{"compound": "monoclinic AlGa3N4", "space_group": "Pm", "method": "r2SCAN", "ε(0)": 9.4}
{"compound": "hexagonal SrBaAs2", "space_group": "P-62m", "method": "r²SCAN and r²SCAN+rVV10", "ε(0)": 12.5}
{"compound": "orthorhombic AgNa3O2", "space_group": "Ibam", "method": "r2SCAN", "ε(0)": 6.9}
{"compound": "tetragonal NiLa2O4", "space_group": "P4_2/ncm", "method": "PBEsol+U", "ε(0)": 25.2}
{"compound": "SrZr4(AsO4)6", "space_group": "R-3", "method": "r2SCAN", "ε(0)": 11.5}
{"compound": "rhombohedral InBS2", "space_group": "R-3m", "method": "r2SCAN", "ε(0)": 25.9}
{"compound": "monoclinic SnSbBS4", "space_group": "P2_1", "method": "r²SCAN and r²SCAN+rVV10", "ε(0)": 23.6}
{"compound": "tetragonal GaMg2CuSe4", "space_group": "I-42m", "method": "r2SCAN", "ε(0)": 8.5}
{"compound": "monoclinic Mg2Te2O7", "space_group": "Cm", "method": "r2SCAN", "ε(0)": 10.8}
{"compound": "Sr2AuSb", "space_group": "Fm-3m", "method": "r²SCAN and r²SCAN+rVV10", "ε(0)": 29.1}
{"compound": "orthorhombic lanthanum aluminium oxide", "space_group": "Imma", "method": "r2SCAN", "ε(0)": 26.9, "experimental value": "LaAlO3 (phase not stated): static permittivity 23.4 (ceramic, at 10 GHz)"}
{"compound": "MgIn2Te4", "space_group": "P-42m", "method": "r²SCAN and r²SCAN+rVV10", "ε(0)": 10.6}
{"compound": "TlV5S8", "space_group": "Cm", "method": "r²SCAN and PBEsol+U", "ε(0)": 29.9}
{"compound": "AgBO2", "space_group": "Cc", "method": "r2SCAN", "ε(0)": 5.8}
{"compound": "tetragonal In2BiS4", "space_group": "P4/nnc", "method": "r²SCAN and r²SCAN+rVV10", "ε(0)": 14.9}
{"compound": "monoclinic sodium monosilicide", "space_group": "C2/c", "method": "r2SCAN", "ε(0)": 14.3}
{"compound": "triclinic PbRb4O4", "space_group": "P-1", "method": "r2SCAN", "ε(0)": 8.3}
{"compound": "tetragonal PdBF5", "space_group": "P4/n", "method": "r²SCAN and HSE06", "ε(0)": 4.5}
{"compound": "orthorhombic CuYSrTe3", "space_group": "Cmcm", "method": "r²SCAN and r²SCAN+rVV10", "ε(0)": 16.3}
{"compound": "SrMnPF", "space_group": "P4/nmm", "method": "r²SCAN and HSE06", "ε(0)": 12.1}
{"compound": "hexagonal AlZnGd3S7", "space_group": "P6_3", "method": "r²SCAN and HSE06", "ε(0)": 14.5}
{"compound": "witherite (barium carbonate)", "method": "r2SCAN", "ε(0)": 7.4, "experimental value": "static permittivity 8.53 (witherite, at 1 MHz)"}
{"compound": "rhombohedral cadmium monouranate", "space_group": "R-3m", "method": "r2SCAN", "ε(0)": 21.6}
{"compound": "cubic UCoBa2O6", "space_group": "Fm-3m", "method": "r²SCAN+U and HSE06", "remark": "has imaginary modes", "ε(0)": 18.2}